Simulation summary

Q: What does LAK on r2SCAN geometries give for an O atom (bonded to 1 In and 2 Ga; 4.00 Å from the defect) at interstitial H (charge +1; as a hydroxyl; nearest metals Ga at 2.4 Å, Zn at 2.5 Å, Ga at 2.7 Å, Ga at 3.4 Å and Zn at 3.5 Å) in low-density a-InGaZnO4 (ρ = 5.24 g/cm³) (remark: such values missed their lab check; a learned potential made the glass)?
A: The oxygen-17 quadrupolar coupling C_Q is 4.85 MHz.